First-principles data

Formula & Symmetry & Functional & Maximum local spin magnetic moment μ_spin within a sphere [Bohr magnetons] \\
\hline
NaGdO2 & I41/amd & r2SCAN & 6.86 \\
CoSr2O2Br2 & I4/mmm & r²SCAN+U+rVV10 & 2.48 \\
In2FeTe3Se & P1 & r²SCAN+rVV10 & 3.29 \\
CrNaK2O4 & I-4 & r²SCAN+U & 0.77 \\
GdOHS & P2_1/m & r2SCAN & 6.89 \\
Al4Co2Mn & R-3m & r2SCAN & 3.17 \\
Sn2CrZr6 & P-62m & r2SCAN & 2.74 \\
Mn3OCl5 & P-1 & r²SCAN+U+rVV10 & 4.40 \\
FeMgP & P4/nmm & r2SCAN & 2.81 \\
Al4NiZnO8 & R3m & r²SCAN+U & 1.68 \\
Ga2NiSc8 & C2/m & r2SCAN & 0.48 \\
Rh4Mn & I4/m & r2SCAN & 3.74 \\